Computed values

W self-diffusion along the Σ11 (113)[1-10] symmetric tilt grain boundary in bcc W by DFT-r2SCAN (remark: this method missed its lab check) → migration barrier of the W vacancy (along [1-10]) 1.83 eV, migration barrier of the W vacancy (along [33-2]) 1.83 eV, migration barrier of the W self-interstitial (along [1-10]) 1.06 eV, migration barrier of the W self-interstitial (along [33-2]) 1.55 eV